[r2SCAN] In2Ti6Si2O49P12 in R-3, No. 148: shear modulus = 49 GPa, Young's modulus = 123 GPa
[r2SCAN] ZnN6 in C2, No. 5, (20-1) slab: surface energy = 0.29 J/m2
[r2SCAN] Sc2MgO4 in Cmce, No. 64, (111) slab (remark: perhaps lowered by a distortion): surface energy = 1.04 J/m2
[r2SCAN] HgCu2GeSe2S2 in C2, No. 5, (101) slab: surface energy = 0.41 J/m2
[r2SCAN] ScHfN2 in I41/amd, (100) surface: work function = 1.82 eV
[Boltzmann equation in r²SCAN+U] 1:2 ordered perovskite Ta2CoBa3O9: share of the lattice thermal conductivity that is tunnelling between modes at 300 K by the Boltzmann equation in r2SCAN+U = 7.61 %, mean width of the phonons, as a share of their frequency, at 300 K by the Boltzmann equation in r2SCAN+U = 1.67 %
[r²SCAN, from the optical spectrum] Cu2ThSi2 in I4/mmm, No. 139: plasma energy of the free electrons = 3.72 eV
[r2SCAN] VHfSi in I4/mmm, No. 139: shear modulus = 77 GPa, Young's modulus = 198 GPa
[r²SCAN+rVV10] SnCdP2 chalcopyrite: volume = 25.2 Å³/atom
[r2SCAN] In3MgSr in I-4m2, No. 119: shear modulus = 28 GPa, Young's modulus = 69 GPa
[Meep, on r²SCAN with the gap of HSE06] MnSnF6 in R-3: wire-grid extinction ratio at 365 nm = 0.0 dB, wire-grid transmittance at 365 nm = 97 %
[DD-r²SCANH with spin-orbit coupling] ZnSr2O3 in C2/c, No. 15: calculated band gap = 5.43 eV